compound	symmetry	system	method	result
rhombohedral Sb$_{3}$Se$_{4}$	R$\bar{3}$m	(0001) face	r2SCAN+rVV10	specific surface energy 0.16 J/m^2
rhombohedral Cu$_{2}$CdSn$_{3}$S$_{8}$	R$\bar{3}$m	-	hybrid DFT (HSE06)	computed band gap 1.52 eV
Ag2MgSnS4	Pc	-	r2SCAN+rVV10	net magnetization 0.00 μB/atom
tetragonal ZrVGe	I4/mmm	-	DFT (r2SCAN)	mass density 6.93 g/cm³; signed distance to the hull of all other phases (positive above) -88 meV atom⁻¹; DOS at the Fermi level 0.39 per eV per atom
tetragonal Sr$_{3}$Zr$_{2}$O$_{7}$	I4/mmm	-	HSE06 with spin-orbit coupling where it matters, at 300 K	electron density-of-states effective mass (HSE06) 1.02 mₑ
triclinic Cd$_{16}$Be$_{7}$RhO$_{24}$	P1	-	DFT (r2SCAN)	maximum atomic magnetic moment μ$_{max}$ 1.42 μB; magnetization 0.00 T; lowest energy among non-FM spin configurations, referenced to FM -13 meV per magnetic atom
orthorhombic Hf$_{3}$Cu$_{2}$Ge$_{3}$	Cmcm	-	DFT (r2SCAN)	net magnetization 0.00 μB/atom
rhombohedral Fe$_{2}$Ni$_{2}$Ga	R$\bar{3}$m	(01$\bar{1}$5) face	RPBE	RPBE-calculated oxygen adsorption energy ΔE_O* -0.314 eV